[DFT (r2SCAN)] Na₅Co₂S₄Br (I4mm): ρ_calc = 2.86 g cm⁻³, E_hull (compound itself excluded from the hull) = -4 meV atom⁻¹, cohesive energy (E_coh) = 3.46 eV/atom